Computed values

With r²SCAN, we obtain for the (21-32) surface of LaNi2Ir3 [P6/mmm] (no spin) a WF of 4.14 eV.
Calculations on the (10-1) surface of HfZr2C2 [C2/c] with r²SCAN yield a WF of 3.23 eV.
Calculations on the (211) surface of Mn3Os4Si [Im-3m] with r²SCAN yield a WF of 4.51 eV.
Calculations on a (10-17) slab of Sb1 Sn1 Y2 [R-3m, No. 166] with r²SCAN yield a WF of 3.64 eV.